First-principles data

an isolated pair of neutral Se and Au atoms, lowest electronic state found, relative to the separate atoms by scalar-relativistic CCSD(T) (remark: not checked against measurements) -> interatomic potential energy U(r) at r = 1.8 Å 2.254 eV, interatomic potential energy U(r) at r = 2 Å -1.145 eV, interatomic potential energy U(r) at r = 2.2 Å -2.197 eV